DFT results

cubic diamond (C), (Al_C + B_C) complex, charge -1, spin 1/2, about C3v symmetry, nucleus: C with 4 C at 1.52 to 1.55 Å, 2.28 Å from the atom with the most spin, mean of 3 alike
functional: DD-PBE0 on HSE06 geometries
isotropic ¹³C hyperfine coupling a: 38.5 MHz
axial ¹³C hyperfine coupling b (A∥ = a + 2b): 4.68 MHz
net spin on the atom (in its Voronoi cell): 0.040 electrons

zincblende SiC, (C_Si + N_C) complex, 3C polytype, charge 0, spin 1/2, about C3v symmetry, nucleus: C with 1 C at 1.56 Å and 3 Si at 1.91 to 1.94 Å, 1.56 Å from the atom with the most spin, mean of 3 alike
functional: HSE06
isotropic ¹³C hyperfine coupling a: -14.8 MHz
axial ¹³C hyperfine coupling b (A∥ = a + 2b): 0.94 MHz
net spin on the atom (in its Voronoi cell): 0.010 electrons
net s spin on the atom (in its PAW sphere): -0.003 electrons
net p spin on the atom (in its PAW sphere): -0.009 electrons